Calculated properties

C on O's site with added H near the interface of amorphous SiO2 on β-Ga2O3(-201), 3.2 Å into the β-Ga2O3 from interface 1 by HSE06 (remark: one site in one model; the passivant doesn't stay bonded at the defect; includes a wider rearrangement of the stack; an unsure charge correction; its depth differs with its charge; this method missed its lab check) => (+7/-1) CTL referenced to the VBM of β-Ga2O3 2.88 eV